Simulation summary

[HSE06] wurtzite GaN (space group P63mc), As on N's site next to Fe on Ga's site, charge 0, spin 5/2, about C3v symmetry, nucleus: Ga with 3 N at 1.93 to 1.94 Å and 1 As at 2.27 Å, 3.8 Å from the atom with the most spin, mean of 3 alike (remark: the isotropic part lacks core polarization): ⁶⁹Ga A-tensor eigenvalue of least magnitude = 4.65 MHz, ⁶⁹Ga A-tensor eigenvalue of intermediate magnitude = 5.22 MHz, largest-magnitude principal value of the ⁶⁹Ga hyperfine tensor = 9.09 MHz
[ωB97M-V//ωB97X-D3(BJ)] the gas-phase protolysis NiH(tmeda)Cl + H2 → NiH2(tmeda) + HCl, tmeda: tetramethylethylenediamine (remark: this method missed its lab check on activation energies; the saddle lies below the separated products; a ground state's spin is unsure): ΔH‡(298 K) relative to separated reactants on the singlet surface = 91.5 kJ mol⁻¹
[DD-PBE0] an interstitial N2 molecule in amorphous In-Ga-Zn oxide (In:Ga:Zn = 2:3:1) (remark: a learned potential made the glass; not checked against measurements; a lower hop is often missed; one hop doesn't show how mobile it is): σ of the lowest single-hop migration energy Em of N2 over void-adjacent sites (q = 0) = 0.73 eV
[r2SCAN] a-In-Zn-O (cation ratio In:Zn = 1:2), Zn atom (bonded to 4 O; to 5 O without the defect; 2.21 Å from the defect) at an O vacancy (charge +2; the missing O was bonded to 1 In and 3 Zn; nearest metals Zn at 1.6 Å, Zn at 2.2 Å, Zn at 2.2 Å, In at 3.2 Å and In at 3.3 Å) (remark: such values missed their lab check; a learned potential made the glass; includes a lasting rearrangement of the glass): ⁶⁷Zn quadrupolar coupling constant C_Q = 16.4 MHz, asymmetry parameter η of the electric field gradient tensor = 0.78
[binary-encounter-Bethe (BEB) theory on Hartree-Fock orbitals with an ωB97M-V threshold] gaseous Zr(OtBu)2, name: bis(tert-butoxo)zirconium (remark: not checked against measurements; spin-contaminated): electron-impact ionization rate constant (Maxwellian EEDF, Te = 2 eV) = 3.3e-15 m³/s, electron-impact ionization rate constant (Maxwellian EEDF, Te = 3 eV) = 1.3e-14 m³/s, electron-impact ionization rate constant (Maxwellian EEDF, Te = 5 eV) = 5.2e-14 m³/s
[rev-vdW-DF2] iridium(111) carrying a quarter monolayer of oxygen in fcc hollows, (2×2), band of the symmetric Ru-C stretch of CH bonded to two C and Ru (one mode per cell) at the reacting site after the step RuCp2 → C10H9Ru* + H* (RuCp2 dissociates at a C-H bond of a ring), computational cell 1.0 nm² in area (remark: such values missed their lab check in r2SCAN+rVV10; the product may have lower forms): harmonic vibrational wavenumber ν̃ = 320 cm⁻¹
[transition-state theory on r²SCAN+rVV10] a-Zn2SiO4, reaction Si-O + NH3 → Si-NH2 + H-O of one molecule with one Si-O bond, single site picked for low TS energy, d(Si–O) = 1.63 Å, attacked Si coordination 4 O, leaving O coordination 1 Si + 2 Zn, angles to the bond at that O = 112°, 141° (remark: not checked against measurements; a learned potential made the glass; other bonds change too; may be several orders of magnitude too high; the search is unsure in glasses with a metal; includes the molecule's move from another atom, where it may react more easily; rough, as the saddle's unstable mode wasn't resolved; the attacked bond doesn't fully break; no tunnelling or back reaction): decadic logarithm of the rate coefficient in s⁻¹ for a molecule in the site neighbouring the bond at 25 °C = -10.3
[r2SCAN] amorphous InGaZnO4, O atom (bonded to 1 In, 1 Ga and 1 Zn; 1.73 Å from the defect) at an O vacancy holding two H (charge 0; as one H on metal and a hydroxyl; the missing O was bonded to 3 In; nearest metals In at 2.0 Å, In at 2.2 Å, In at 2.3 Å, Zn at 3.0 Å and In at 3.2 Å) (remark: such values missed their lab check; a learned potential made the glass; includes a lasting rearrangement of the glass; the sign means little, as η is near 1): ¹⁷O quadrupole coupling C_Q (eQV_zz/h) = 3.64 MHz, asymmetry parameter η of the electric field gradient tensor = 0.97
[r2SCAN] interstitial F in amorphous In-Zn oxide (In:Zn = 1:5) (remark: a learned potential made the glass; not checked against measurements; a lower hop is often missed; one hop doesn't show how mobile it is): standard deviation over sites of the lowest single-hop barrier for F migration, charge -1 = 0.43 eV
[harmonic transition-state theory on RPBE//rev-vdW-DF2] elementary step HCOOH* → COOH* + H* on CO-covered Ru(0001) with 5.9 preadsorbed CO per nm², slab area 1.02 × 10⁻¹⁴ cm² per cell (remark: the barrier may be too high, as the path starts above the reactants' lowest state): log10 kb (s⁻¹ per site, unit coverages) at 300 °C = 4.3
[ωB97X-D3(BJ)] reactant adduct in the vapor-phase protolysis step Pt(CH3)(OH)(CO)2 + H2O → Pt(OH)2(CO)2 + CH4, S = 0: distance between the H and C atoms that become bonded in the reaction = 4.16 Å, Mayer bond order of the H–C bond formed in the reaction = 0.00
[r²SCAN+rVV10 on rev-vdW-DF2 geometries] clean Cu(110), ordered monolayer of the carboxylic acid C13H26O2 (R-COOH → RCOO* + ½ H2, R = dodecyl) (remark: not checked against measurements; a thicker slab binds a little more weakly; a small difference, which magnifies errors): grafting energy per additional molecule between grafting densities of 3.72 and 4.46 nm⁻² (negative = favourable) = -2.6 eV, grafting energy per additional molecule between grafting densities of 4.46 and 5.58 nm⁻² (negative = favourable) = -2.2 eV
[r²SCAN ΔSCF] amorphous In-Ga-Zn oxide (In:Ga:Zn = 1:3:6), Zn atom (neighbours O at 1.91, 1.95 and 2.08 Å; H at 1.71 Å; nearest metal Zn at 2.58 Å; 1.71 Å from the defect) at an O vacancy holding two H (charge 0; as two H on metals; the missing O was bonded to 4 Zn; nearest metals Zn at 1.8 Å, Zn at 2.1 Å, Zn at 2.4 Å, Zn at 2.8 Å and Ga at 3.4 Å) (remark: not checked against measurements; a learned potential made the glass): zinc 2p core-level binding energy minus its mean value in the film without defects = 0.16 eV
[ωB97X-D3(BJ)] the gas-phase oxidative addition Rh(CH2CHCH2)(CO) + H2S → RhH(CH2CHCH2)(SH)(CO): Hirshfeld atomic charge q(Rh) in the product = 0.31 e
[r2SCAN] amorphous Ga2O3, O atom (bonded to 3 Ga; 2.86 Å from the defect) at an O vacancy (charge +2; the missing O was bonded to 3 Ga; nearest metals Ga at 2.4 Å, Ga at 2.5 Å, Ga at 2.7 Å, Ga at 3.1 Å and Ga at 3.7 Å) (remark: not checked against measurements; a learned potential made the glass; includes a lasting rearrangement of the glass; without the cell's charged background, about 0.2 eV higher per unit of positive charge; with the core hole its sign may differ): O 1s BE shift (initial state only) vs. mean O BE of the defect-free film = 0.98 eV, initial-state ΔBE(O 1s) vs. the same atom without the defect = 0.62 eV
[ωB97M-V//r²SCAN+rVV10] bare monoclinic ZrO2(001), etch step CH2F2(g) → CH2F (on 1 O and 1 Zr) + F (on 2 Zr), with the surface's Zr-O parted (CH2F2 breaking its C-F bond), 1.07 nm² cell (remark: not checked against measurements; the surface is metastable, as it has a lower form): reaction barrier with respect to the adsorbed reactant = 1.26 eV, transition state energy with respect to the separated reactants = 0.47 eV, reverse activation barrier, Ea,rev = 3.95 eV
[PBEsol] α-cristobalite SiO2(101) with 4.9 single silanols per nm², band of the Hf-Cl stretch of Cl bonded to Hf (2 modes per cell) at the reacting site after the step O-HfCl3* + tBuOH → O-HfCl2(OtBu)* + HCl (earlier: HfCl4 binds at O-H and loses Cl as HCl), 1.6 nm² cell (remark: not checked against measurements; the product may have lower forms; less sure, as it couples to atoms that were held): infrared intensity I⊥ (per cell, field perpendicular to the surface plane) = 27 km/mol
[PBEsol on r²SCAN+rVV10 geometries] (0001)-oriented wurtzite Al0.67Sc0.33N between short-circuited titanium-terminated TiN(111) electrodes, 8 cation planes thick, ordered alloy with zigzag chains of the rarer cation, rock-salt TiN strained to fit the film, abrupt single-domain model, polarized from bottom to top, with one added H atom in the layer of cation plane 5 from the bottom, one per 55 Å², neutral cell (remark: not checked against measurements; the electrode is strained by up to 5.6%): formation energy of the inserted hydrogen atom relative to H2 at 0 K, uncorrected = 1.13 eV
[HSE06 ΔSCF on r²SCAN+rVV10 geometries] La2O3(0001) (hexagonal, hydroxylated, 10.0 OH/nm²), surface O atom (bonded to 3 La, and to In of the adsorbate; 0.8 Å below the adsorbate-free surface's top heavy atom) beside the adsorbed product of the step O-H* + InMe3 → O-InMe2* + CH4, areal coverage of 0.83 per square nanometer (remark: its lab check passed, but had no case like this; one of several forms of this termination; the surface is metastable, as it has a lower form; the product may have lower forms; a little less sure, as it converged slowly): O 1s BE (vs. E_vac of the adsorbate-free surface, one-point calibration to experiment) = 532.60 eV
[PBEsol ΔSCF on r²SCAN geometries] magnesium oxide, hydrogen interstitial neighboring a substitutional lithium impurity at the magnesium site, charge 0, atom: Li with 1 H at 1.74 Å and 5 O at 1.85 to 2.31 Å, part of the defect (remark: such values missed their lab check, which had only other elements): Li 1s core-level shift with respect to Li_Mg in the -1 charge state = 0.55 eV
[RPBE//r²SCAN+rVV10] amorphous HfF4, ligand transfer F* + SiBr4 → Br* + SiFBr3, which hands Br to a top Hf atom (originally bonded to 6 F), periodic surface cell, 1.39 nm² in area (remark: r2SCAN+rVV10 missed its lab check on barriers; one site of one small amorphous model): reaction barrier with respect to the adsorbed reactant = 0.50 eV, transition state energy with respect to the separated reactants = 1.22 eV, ETS − E_products(ads) = 0.54 eV, overall barrier height with desorption, max(Ej − Ei) for state j after state i = 1.22 eV
[HISS] bixbyite In2O3 (space group Ia-3), C on O's site, net spin 1 μB at charge +5 and 0 μB at charge +4, in a metastable form at charge +4 (remark: it has rearranged away from the named sites; one charge is never the lowest (negative U); the same atoms are lower as another defect; an unsure charge correction; such values missed their lab check): reorganisation energy λ for q = +5, starting at the q = +4 equilibrium geometry = 1.01 eV, mean number of phonons emitted (Huang–Rhys factor) on relaxing in charge state +5 from the charge +4 geometry = 54, 1D effective phonon energy ħΩ, charge +5, +5/+4 CCD = 15 meV, 1D effective phonon energy ħΩ, charge +4, +5/+4 CCD = 17 meV
[r²SCAN ΔSCF on r²SCAN+rVV10 geometries] bare Ge(100), with buckled dimers (p(2×2)), C atom (bonded to 3 H and N; one of 8 alike) of intact adsorbed Sn(NMe2)4, coverage 0.78 per nm² (remark: its lab check passed, but had no case like this; at best metastable, as a reacted form is lower; less sure, as electrons probably drifted into a level that the hole pulls down): C 1s BE (vs. E_vac of the adsorbate-free surface, one-point calibration to experiment) = 291.09 eV
[r²SCAN with HSE06 band edges] YAG (YAG), substitutional calcium impurity at the yttrium site (remark: a further charge may be stable; this method missed its lab check): maximum stable charge state = 0.00 e, minimum stable charge q_min = -1 e